DFT results

- amorphous In-Ga-Zn oxide (In:Ga:Zn = 3:2:1), Ga atom (bonded to 4 O at 1.79 to 1.90 Å) (the higher in coupling of 2 such), defect-free, quenched sample 1: DFT-r2SCAN (remark: such values missed their lab check; a learned potential made the glass) nuclear quadrupole coupling constant C_Q of ⁷¹Ga 16.8 MHz, ηQ 0.22